First-principles data

According to r²SCAN+D4, Sb₂Se₂S (Pnma, #62) has a modulus of rigidity (G) of 13 GPa and a tensile modulus of 32 GPa.